Crystal	Symmetry	System	Method	Remark	Result
RhSn2	Fm-3m	-1% biaxial strain in the (001) plane	DFT-r2SCAN	-	lowest optical phonon at the zone centre (negative if imaginary) 135.7 cm⁻¹
BaSr2NbSn2O9	P3m1	-	DFT-PBEsol	-	lowest optical phonon at the zone centre (negative if imaginary) -135.4 cm⁻¹
PtAg3	Pm-3m	uniaxially strained by +3% along [111], zero transverse strain	DFT-HSE06	doubtful: differences from other cells or methods may come from unequal k-meshes, smearings or other settings	lowest optical phonon at the zone centre (negative if imaginary) 99.41 cm⁻¹
ScNbCo4	F-43m	-1% biaxial strain in the (110) plane	PET-OMat-S (machine-learned potential)	-	lowest optical phonon at the zone centre (negative if imaginary) 102.6 cm⁻¹
AlBN2	R3m	-	DFT-PBEsol	-	lowest optical phonon at the zone centre (negative if imaginary) 153.2 cm⁻¹; mean lattice thermal conductivity at 300 K 44.85 W/(m K); lattice thermal conductivity across the c axis at 300 K 50.16 W/(m K); mean lattice thermal conductivity at 300 K with a single isotope of each element 45.62 W/(m K)
VRh	Cmmm	(100) in-plane biaxial strain of +4.5%, no out-of-plane cell relaxation	DFT-PBEsol	-	lowest optical phonon at the zone centre (negative if imaginary) 119.5 cm⁻¹
Mo2InGaO8	Imm2	-	DFT-r2SCAN	-	lowest optical phonon at the zone centre (negative if imaginary) 84.88 cm⁻¹
CsOsF6	R-3m	with the lattice vectors of FrOsF6	DFT-HSE06	-	lowest optical phonon at the zone centre (negative if imaginary) 17.34 cm⁻¹
Ba5P4	Cmce	(001)-plane biaxial strain: +1.5%	DFT-r2SCAN	-	lowest optical phonon at the zone centre (negative if imaginary) 18.99 cm⁻¹; mean electronic relative permittivity 8.080; long-wavelength refractive index (mean over directions) 2.843
TiRu2In	Fm-3m	-	DFT-PBEsol	-	lowest optical phonon at the zone centre (negative if imaginary) 161.2 cm⁻¹; electron-phonon coupling constant λ 0.556; electrons' mean free path at 300 K 3.278 nm
CsInSe2	I-4m2	-	SG4	-	lowest optical phonon at the zone centre (negative if imaginary) 53.80 cm⁻¹
Y2NO	R-3m	-	DFT-PBEsol	-	lowest optical phonon at the zone centre (negative if imaginary) 159.1 cm⁻¹; resistivity from phonons at 300 K (in the basal plane) 12.33 μΩ cm; resistivity from phonons at 300 K (along c) 13.62 μΩ cm; electron-phonon coupling constant λ 0.385; electrons' mean free path at 300 K 10.03 nm
Nb3CN2	Amm2	-	DFT-PBEsol	-	lowest optical phonon at the zone centre (negative if imaginary) 178.9 cm⁻¹
GaAl4SbAs4	Imm2	pressure: 6 GPa	PET-OMAD-S (machine-learned potential)	-	lowest optical phonon at the zone centre (negative if imaginary) 49.55 cm⁻¹
sinoite (Si2N2O)	-	(001)-plane biaxial strain: +3%	DFT-r2SCAN	-	lowest optical phonon at the zone centre (negative if imaginary) 197.0 cm⁻¹; mean lattice thermal conductivity at 300 K 119.5 W/(m K); mean lattice thermal conductivity at 300 K with a single isotope of each element 121.9 W/(m K)
orthorhombic perovskite YInO3	-	-	DFT-r2SCAN	-	lowest optical phonon at the zone centre (negative if imaginary) 46.13 cm⁻¹
CaPdZnGe	R3m	-	PET-MAD-S 1.6 (machine-learned potential)	-	lowest optical phonon at the zone centre (negative if imaginary) 87.23 cm⁻¹
CdMg4O5	I-4m2	-	DFT-PBEsol	-	lowest optical phonon at the zone centre (negative if imaginary) 76.12 cm⁻¹
MnInSn	I4mm	-	DFT-r2SCAN	-	lowest optical phonon at the zone centre (negative if imaginary) 40.99 cm⁻¹
LuNbS4	P2/c	-	DFT-HSE06	-	lowest optical phonon at the zone centre (negative if imaginary) 65.21 cm⁻¹
KNaMg2Si4O10F2	C2/m	-4.5% uniaxial strain along [100], other dimensions held	DFT-PBEsol	-	lowest optical phonon at the zone centre (negative if imaginary) 86.60 cm⁻¹; mean electronic relative permittivity 2.517; long-wavelength refractive index (mean over directions) 1.587
Si3Ge3N8	R-3m	-	DFT-r2SCAN	-	lowest optical phonon at the zone centre (negative if imaginary) 228.3 cm⁻¹
W2AuPd3	Pmm2	-	DFT-PBEsol	-	lowest optical phonon at the zone centre (negative if imaginary) 71.78 cm⁻¹
SrNi2As2	I4/mmm	(100)-plane biaxial strain: +3%	DFT-PBEsol	-	lowest optical phonon at the zone centre (negative if imaginary) -60.74 cm⁻¹